DFT results

- Sr0.75Ca0.25WO4 [I41/a], random alloy: hybrid DFT (HSE06) calculated energy gap 5.97 eV
- Sb1.25Y0.75S3 [#62], random-alloy phase: hybrid DFT (HSE06) calculated energy gap 2.23 eV
- Ag0.5Cu0.5GaO2 [#166], random-alloy phase: hybrid DFT (HSE06) calculated energy gap 2.14 eV
- Pb0.491Mg0.509S [#225], random-alloy phase: hybrid DFT (HSE06) calculated energy gap 2.04 eV
- In1.5Sc4.5WO12 [R-3], random alloy: hybrid DFT (HSE06) calculated energy gap 4.58 eV
- ZnGe0.893Si0.107As2 [#122], random-alloy phase: hybrid DFT (HSE06) calculated energy gap 1.13 eV
- GdV0.75Fe0.25O3 [#62], random-alloy phase: hybrid DFT (HSE06) calculated energy gap 2.16 eV
- BaMo0.25W0.75O4 [#88], random-alloy phase: hybrid DFT (HSE06) calculated energy gap 5.75 eV
- Cd0.938Sn0.062S [#186], random-alloy phase: hybrid DFT (HSE06) calculated energy gap 1.32 eV
- CuAl0.893B0.107Se2 [I-42d], random alloy: hybrid DFT (HSE06) calculated energy gap 2.30 eV
- Ni0.375Cu0.625WO4 [#13], random-alloy phase: hybrid DFT (HSE06) calculated energy gap 3.27 eV
- LaTi0.5Sc0.5O3 [#62], random-alloy phase: hybrid DFT (HSE06) calculated energy gap 2.15 eV
- SrIn1.25Y0.75O4 [#62], random-alloy phase: hybrid DFT (HSE06) calculated energy gap 4.16 eV
- zinc beryllium selenide Zn3BeSe4 [#121]: DFT (r2SCAN) calculated energy gap 2.47 eV
- Pb0.5Mn0.5S [Fm-3m], random alloy: hybrid DFT (HSE06) (remark: The cell didn't keep the structure that is given, since its atoms lie 0.36 Å (rms) from their sites, so its values are those of a distorted form) calculated energy gap 1.70 eV
- HfS1.256O0.744 [#164], random-alloy phase: hybrid DFT (HSE06) calculated energy gap 2.73 eV
- Ni0.375Mg0.625O [#225], random-alloy phase: hybrid DFT (HSE06) calculated energy gap 5.00 eV
- In7GaP8 [F-43m]: r²SCAN+rVV10 calculated energy gap 1.02 eV
- Si0.923Ti0.077C [#216], random-alloy phase: hybrid DFT (HSE06) calculated energy gap 2.38 eV
- C5H7AgO2 [#14]: r²SCAN+rVV10 calculated energy gap 2.78 eV
- dilead trioxide [#14]: DFT (r2SCAN) calculated energy gap 1.41 eV
- SrGd0.75Y1.25O4 [Pnma], random alloy: hybrid DFT (HSE06) calculated energy gap 5.19 eV
- BiSbS3 [#62], random-alloy phase: hybrid DFT (HSE06) calculated energy gap 1.98 eV
- lithium indium bromide LiInBr4 [#12]: r²SCAN+rVV10 calculated energy gap 2.70 eV